PBEsol ΔSCF on r²SCAN+rVV10 geometries gives an O atom (bonded to Mo, and to Zn of the surface) of intact adsorbed MoO2Cl2 on bare wurtzite ZnO(10-10) surface (coverage 0.75 per nm²) (remark: its lab check passed, but had no case like this; partly dissociated, with a bond stretched by over 18%; at best metastable, as a reacted form is lower; less sure, as electrons probably drifted into a level that the hole pulls down) a core-level O 1s binding energy (from the vacuum level of the adsorbate-free surface, calibrated to one measured line) of 536.41 eV and a core-level O 1s binding-energy shift (relative to the substrate's own line) of 0.80 eV.
r²SCAN ΔSCF on r²SCAN+rVV10 geometries gives an O atom (bonded to 2 H, and to W of the surface) of intact adsorbed H2O on W(110) (clean surface) (coverage 0.88 per nm²) (remark: its lab check passed, but had no case like this) a core-level O 1s binding energy (from the Fermi level, calibrated to one measured line) of 533.73 eV.
PBEsol ΔSCF on r²SCAN+rVV10 geometries predicts that an O atom (in a molecule with no bond to the surface; bonded to C; accepting 2 H bonds from O) of intact adsorbed benzaldehyde on hydroxylated α-Al2O3(0001), with 15.3 bridging OH per nm² (coverage 0.73 per nm²) (remark: its lab check passed, but had no case like this; less sure, as electrons probably drifted into a level that the hole pulls down) has a core-level O 1s binding energy (from the vacuum level of the adsorbate-free surface, calibrated to one measured line) of 536.33 eV and a core-level O 1s binding-energy shift (relative to the substrate's own line) of 1.99 eV.
PBEsol ΔSCF on r²SCAN+rVV10 geometries predicts that an O atom (in HOZn; bonded to H and Zn; accepting an H bond from O) of the adsorbed product of the step O-ZnEt* + H2O → O-Zn(OH)* + C2H6 (earlier: ZnEt2 binds at O-H and loses Et as C2H6) on SnO2(110) (rutile), hydroxylated, with 4.7 terminal OH/nm² and 4.7 bridging OH/nm² (coverage 0.78 per nm²) (remark: its lab check passed, but had no case like this; the product may have lower forms) has a core-level O 1s binding energy (from the vacuum level of the adsorbate-free surface, calibrated to one measured line) of 536.34 eV and a core-level O 1s binding-energy shift (relative to the substrate's own line) of 0.39 eV.
HSE06 ΔSCF on r²SCAN+rVV10 geometries gives a surface O atom (bonded to O and 3 Hf; 2.4 Å below the adsorbate-free surface's top heavy atom; one of 2 alike) beside reacted F2 (split into 2 × F (on Hf)) on hydroxylated (-111) facet of m-HfO2 bearing 2.3 terminal and 2.3 bridging OH groups plus 2.3 adsorbed H2O per nm² (coverage 0.76 per nm²) (remark: its lab check passed, but had no case like this; other products may be lower; less sure, as electrons probably drifted into a level that the hole pulls down) a core-level O 1s binding energy (from the vacuum level of the adsorbate-free surface, calibrated to one measured line) of 537.09 eV and a core-level O 1s binding-energy shift (relative to the substrate's own line) of 2.37 eV.
r²SCAN ΔSCF on r²SCAN+rVV10 geometries gives an O atom (bonded to C and Ti, and to Cu of the surface; one of 3 alike) of intact adsorbed Ti(OiPr)4 on Cu(111) (clean surface) (coverage 0.67 per nm²) (remark: its lab check passed, but had no case like this) a core-level O 1s binding energy (from the Fermi level, calibrated to one measured line) of 531.67 eV.
HSE06 ΔSCF on r²SCAN+rVV10 geometries gives a surface O atom (bonded to 2 Zr, and to Zr of the adsorbate; 0.6 Å below the adsorbate-free surface's top heavy atom; one of 2 alike) beside the adsorbed product of the step O-H* + Zr(NEtMe)4 → O-Zr(NEtMe)3* + HNEtMe on hydroxylated monoclinic ZrO2 (001) facet with 7.5 μ-OH groups per nm² (coverage 0.93 per nm²) (remark: its lab check passed, but had no case like this; the product may have lower forms) a core-level O 1s binding energy (from the vacuum level of the adsorbate-free surface, calibrated to one measured line) of 534.67 eV and a core-level O 1s binding-energy shift (relative to the substrate's own line) of -0.38 eV.
r²SCAN ΔSCF on r²SCAN+rVV10 geometries gives a surface O atom (bonded to H, and to B of the adsorbate; donating an H bond to O; 0.5 Å above the adsorbate-free surface's top heavy atom) beside reacted BCl3 (split into BCl2HO (with OH from the slab, with no bond to the surface) and Cl (on Ge)) on Ge(100)-(2×1), with one OH and one H on each dimer, and every OH on the same side of the row (coverage 0.78 per nm²) (remark: its lab check passed, but had no case like this; other products may be lower) a core-level O 1s binding energy (from the vacuum level of the adsorbate-free surface, calibrated to one measured line) of 536.96 eV.